| formula | symmetry | case | method | remark | equilibrium activation energy of diffusion by Ta vacancies, from its most stable site (Ta-rich) [eV] | equilibrium activation energy of diffusion by Ta vacancies, from its most stable site (N-rich) [eV] |
|---|---|---|---|---|---|---|
| NTa | P-62m, No. 189 | solute Be atoms, chemical potentials bounded by the elemental phases or spontaneous vacancy formation, competing compounds not considered | RPBE on r2SCAN geometries | the same calculation in r2SCAN missed its lab check; may not be converged with the cell's size; this route is in doubt | 6.07 | 4.10 |